When the reaction Hf-O + HCl → Hf-Cl + H-O of one molecule with one Hf-O bond in amorphous HfAl2O5 (at one 2.27 Å bond picked as typical, with the attacked Hf bonded to 7 O, and the leaving O to 3 Al and 1 Hf at angles of 79°, 100° and 125° to the bond) is calculated with rev-vdW-DF2 on r2SCAN+rVV10 geometries (remark: the same calculation in r2SCAN+rVV10 missed its lab check on reaction energies; a learned potential made the glass; other bonds change too; the search is unsure in glasses with a metal; the molecule falls apart with no barrier), the reaction energy relative to the gas-phase molecule and the pristine glass (negative = exothermic) is 1.46 eV.